formula & system & theory & remark & activation energy for reaction out of the adsorbed state from the Arrhenius equation at 250 °C [eV] & log10 of the surface reaction rate constant relative to the adsorbed state, k in s⁻¹, T = 250 °C & lg(k_rev/s⁻¹), T = 250 °C & log10 of the gross forward rate per site in s⁻¹ at 250 °C, not corrected for the reverse reaction \\
\hline
amorphous HfO2 with 6.7 F per nm² & reaction MoOCl4 → MoOCl3* + Cl* (with one of the surface's O pulled off it and onto the Mo in the product's settled form), 1.19 nm² cell, gas at 10 Pa & transition-state theory on rev-vdW-DF2//r2SCAN+rVV10 & this method missed its lab check on sticking probabilities; a lower path may exist; an unconfirmed saddle; one patch of a glass that a learned potential made; the slab has a lower form; with estimated vibrations & 0.95 & 3.7 & 0.5 & 1.5 \\